Compound & Space group & Method & Result \\
\hline
Al2 La1 Si2 & I4/mmm, No. 139 & HISS & calculated band-gap energy 0.00 eV \\
Mg2ZnCdIn2 & P-4m2 & optB88-vdW & DOS within ~0.4 eV of E_F 0.352 states/eV per atom \\